DFT results

Stillinger-Weber (force field) predicts that rhombohedral HgZn4STe4 (space group R3m) (uniaxial [1-100] strain of +0.5%) has a lowest zone-centre optic mode frequency (negative when imaginary) of 30.36 1/cm.

DFT (r2SCAN) predicts that trigonal SnSiC (space group P-3m1) (uniaxial [1-100] strain of -3%) (remark: without LO-TO splitting) has a highest phonon wavenumber at q = 0 (without LO–TO splitting) of 810 1/cm.

r2SCAN0 gives β-Mg2Si a calculated lowest direct band-gap energy E_dir of 3.554 eV. As measured, it has a smallest direct gap of 2.17 eV.

MACE-MPA-0 (machine-learned potential) predicts that orthorhombic Sr2SnO3Se (space group Ama2) has an E_f of -2.14 eV/atom.

mBEEF predicts that tetragonal RbAlO2 (space group I-42d) has an E_f of -2.84 eV/atom.

HSE12+SOC gives LuMo5 (space group P4/mmm) (-0.5% uniaxial strain along [100]) an electronic density of states near the Fermi level (within about 0.2 eV) of 0.571 states/eV per atom, a strain energy of 0.375 meV per atom and a σ (uniaxial, tension positive) of -1.549 GPa.

HSEsol gives TaNb2W3 (space group P2/m) a V/N of 16.3 Å³/atom.

DFT-PBEsol predicts that Sc3Zn2Ga (space group P-3m1) has an E_f of -0.49 eV/atom.